{"compound": "amorphous oxide with a metal composition of In:Ga:Zn = 5:1:3", "system": "O atom (bonded to 2 In and 2 Zn; 2.68 Å from the defect) at interstitial H (charge -1; as a hydroxyl; nearest metals In at 2.5 Å, In at 2.5 Å, Zn at 2.5 Å, In at 2.6 Å and In at 2.7 Å)", "method": "r2SCAN", "remark": "such values missed their lab check; a learned potential made the glass; it may ionize in a larger cell; metals trap two of the electrons, and in HSE06 such forms are almost never as stable as charge +1; includes a lasting rearrangement of the glass", "¹⁷O quadrupolar coupling constant C_Q [MHz]": -1.97, "asymmetry η_Q of the quadrupole coupling tensor": 0.50}
{"compound": "amorphous oxide with a metal composition of In:Ga:Zn = 1:3:2", "system": "O atom (bonded to 2 Ga and 1 Zn; 2.94 Å from the defect) at an O vacancy with one H 3.9 Å away (charge -1; as H on metal; the missing O was bonded to 2 Ga and 1 Zn; the metals nearest to the vacant site are Zn at 1.2 Å, Ga at 1.8 Å, Ga at 2.2 Å, Zn at 3.1 Å and Zn at 3.6 Å)", "method": "LAK on r2SCAN geometries", "remark": "such values missed their lab check; a learned potential made the glass; metals trap two of the electrons, and in HSE06 such forms are almost never as stable as charge +1; includes a lasting rearrangement of the glass", "¹⁷O quadrupolar coupling constant C_Q [MHz]": 4.14}
{"compound": "amorphous InZnO_x (In/Zn = 2/1)", "system": "O atom (bonded to 4 In at 2.10 to 2.27 Å), defect-free, melt-quenched sample 6", "method": "r2SCAN", "remark": "such values missed their lab check; a learned potential made the glass", "¹⁷O quadrupolar coupling constant C_Q [MHz]": -1.94, "asymmetry η_Q of the quadrupole coupling tensor": 0.83}
{"compound": "amorphous InGaO_x (In/Ga = 1/1)", "system": "O atom (bonded to 2 In and 1 Ga; to 2 In and 2 Ga without the defect; 2.87 Å from the defect) at an O vacancy holding one H (charge -1; as H on metal; the missing O was bonded to 4 In; nearest metals In at 2.0 Å, In at 2.1 Å, In at 2.3 Å, In at 2.4 Å and In at 3.8 Å)", "method": "LAK on r2SCAN geometries", "remark": "such values missed their lab check; a learned potential made the glass; it may ionize in a larger cell; metals trap two of the electrons, and in HSE06 such forms are almost never as stable as charge +1", "¹⁷O quadrupolar coupling constant C_Q [MHz]": 2.48}
{"compound": "amorphous oxide with a metal composition of In:Ga:Zn = 3:2:1", "system": "O atom (bonded to 1 In, 1 Ga and 1 Zn; 1.77 Å from the defect) at interstitial H (charge +1; as a hydroxyl; nearest metals Ga at 2.5 Å, In at 2.7 Å, Zn at 2.8 Å, Ga at 3.1 Å and In at 3.1 Å)", "method": "HSE06 on r2SCAN geometries", "remark": "such values missed their lab check; a learned potential made the glass; includes a lasting rearrangement of the glass", "¹⁷O quadrupolar coupling constant C_Q [MHz]": 4.00}
{"compound": "amorphous InGaO_x (In/Ga = 2/1)", "system": "O atom (bonded to 3 In at 2.09 to 2.16 Å), defect-free, melt-quenched sample 3", "method": "HSE06 on r2SCAN geometries", "remark": "such values missed their lab check; a learned potential made the glass", "¹⁷O quadrupolar coupling constant C_Q [MHz]": 4.96}
{"compound": "amorphous GaZnO_x (Ga/Zn = 2/1)", "system": "O atom (bonded to 2 Ga and 1 Zn; 2.60 Å from the defect) at interstitial H (charge -1; as a hydroxyl; nearest metals Ga at 2.4 Å, Ga at 2.6 Å, Ga at 2.9 Å, Zn at 3.0 Å and Ga at 3.1 Å)", "method": "r2SCAN", "remark": "such values missed their lab check; a learned potential made the glass; metals trap two of the electrons", "¹⁷O quadrupolar coupling constant C_Q [MHz]": 5.14, "asymmetry η_Q of the quadrupole coupling tensor": 0.56}
{"compound": "amorphous InGaO_x (In/Ga = 3/1)", "system": "O atom (bonded to 2 In and 1 Ga; 3.35 Å from the defect) at interstitial H (charge -1; as a hydroxyl; nearest metals Ga at 2.3 Å, In at 2.7 Å, In at 2.8 Å, In at 2.9 Å and In at 3.1 Å)", "method": "r2SCAN", "remark": "such values missed their lab check; a learned potential made the glass; metals trap two of the electrons, and in HSE06 such forms are almost never as stable as charge +1; includes a lasting rearrangement of the glass", "¹⁷O quadrupolar coupling constant C_Q [MHz]": 4.48, "asymmetry η_Q of the quadrupole coupling tensor": 0.13}
{"compound": "amorphous oxide with a metal composition of In:Ga:Zn = 1:1:4", "system": "O atom (bonded to 1 In and 3 Zn; 3.44 Å from the defect) at an O vacancy with one H 2.9 Å away (charge -1; as H on metal; the missing O was bonded to 4 Zn; the metals nearest to the vacant site are Zn at 1.1 Å, Zn at 1.6 Å, Zn at 2.2 Å, Zn at 3.2 Å and Zn at 3.3 Å)", "method": "HSE06 on r2SCAN geometries", "remark": "such values missed their lab check; a learned potential made the glass; metals trap two of the electrons, and in HSE06 such forms are almost never as stable as charge +1; includes a lasting rearrangement of the glass", "¹⁷O quadrupolar coupling constant C_Q [MHz]": 2.74}
{"compound": "amorphous Ga-Zn oxide (Ga:Zn = 1:2)", "system": "O atom (bonded to 1 Ga and 2 Zn; 3.98 Å from the defect) at interstitial H (charge +1; as a hydroxyl; nearest metals Zn at 2.4 Å, Ga at 2.4 Å, Zn at 2.5 Å, Zn at 2.7 Å and Ga at 2.9 Å)", "method": "r2SCAN", "remark": "such values missed their lab check; a learned potential made the glass; the sign means little, as η is near 1", "¹⁷O quadrupolar coupling constant C_Q [MHz]": 4.88, "asymmetry η_Q of the quadrupole coupling tensor": 0.94}
{"compound": "amorphous In2O3", "system": "O atom (of a hydroxyl; neighbours In at 2.14 Å (which has 5 O), In at 2.28 Å (5 O), In at 2.34 Å (6 O); H at 1.027 Å; 1.03 Å from the defect) at interstitial H (charge +1; as a hydroxyl; nearest metals In at 2.6 Å, In at 2.7 Å, In at 2.7 Å, In at 2.9 Å and In at 2.9 Å)", "method": "r2SCAN", "remark": "such values missed their lab check; a learned potential made the glass", "¹⁷O quadrupolar coupling constant C_Q [MHz]": -3.33, "asymmetry η_Q of the quadrupole coupling tensor": 0.58}
{"compound": "amorphous InZnO_x (In/Zn = 1/5)", "system": "O atom (bonded to 1 In and 4 Zn at 2.04 to 2.44 Å), defect-free, melt-quenched sample 3", "method": "r2SCAN", "remark": "such values missed their lab check; a learned potential made the glass", "¹⁷O quadrupolar coupling constant C_Q [MHz]": -3.96, "asymmetry η_Q of the quadrupole coupling tensor": 0.19}
{"compound": "amorphous In-Ga-Zn oxide (In:Ga:Zn = 2:1:2)", "system": "O atom (bonded to 2 In and 2 Ga; 2.90 Å from the defect) at an O vacancy holding two H (charge +2; as one H on metal and a hydroxyl; the missing O was bonded to 2 In and 1 Zn; nearest metals In at 1.8 Å, Zn at 2.5 Å, Zn at 2.7 Å, In at 2.8 Å and Zn at 3.2 Å)", "method": "LAK on r2SCAN geometries", "remark": "such values missed their lab check; a learned potential made the glass; the structure isn't a minimum in HSE06; includes a lasting rearrangement of the glass", "¹⁷O quadrupolar coupling constant C_Q [MHz]": 2.39}
{"compound": "amorphous GaZnO_x (Ga/Zn = 1/5)", "system": "O atom (bonded to 1 Ga and 3 Zn; 3.09 Å from the defect) at an O vacancy holding two H (charge 0; as two H on metals; the missing O was bonded to 4 Zn; nearest metals Zn at 2.0 Å, Zn at 2.1 Å, Zn at 2.4 Å, Zn at 2.8 Å and Zn at 2.9 Å)", "method": "LAK on r2SCAN geometries", "remark": "such values missed their lab check; a learned potential made the glass; includes a lasting rearrangement of the glass", "¹⁷O quadrupolar coupling constant C_Q [MHz]": 3.93}
{"compound": "amorphous oxide with a metal composition of In:Ga:Zn = 3:1:1", "system": "O atom (neighbours Zn at 2.00 Å (which has 4 O), In at 2.10 Å (6 O), In at 2.17 Å (3 O); 2.48 Å from the defect) at an O vacancy with one H 2.7 Å away (charge -1; as H on metal; the missing O was bonded to 4 In; the metals nearest to the vacant site are In at 1.9 Å, In at 2.3 Å, In at 2.6 Å, In at 2.7 Å and In at 2.8 Å)", "method": "LAK on r2SCAN geometries", "remark": "such values missed their lab check; a learned potential made the glass; it may ionize in a larger cell; metals trap two of the electrons, and in HSE06 such forms are almost never as stable as charge +1", "¹⁷O quadrupolar coupling constant C_Q [MHz]": 4.86, "asymmetry η_Q of the quadrupole coupling tensor": 0.78}
{"compound": "amorphous InZnO_x (In/Zn = 1/3)", "system": "O atom (bonded to 2 In and 2 Zn; 3.15 Å from the defect) (the lower in coupling of 2 such) at an O vacancy holding one H (charge -1; as H on metal; the missing O was bonded to 2 In and 1 Zn; nearest metals Zn at 1.9 Å, In at 2.1 Å, In at 2.2 Å, Zn at 2.6 Å and Zn at 2.9 Å)", "method": "HSE06 on r2SCAN geometries", "remark": "such values missed their lab check; a learned potential made the glass; it may ionize in a larger cell; metals trap two of the electrons, and in HSE06 such forms are almost never as stable as charge +1", "¹⁷O quadrupolar coupling constant C_Q [MHz]": 1.98}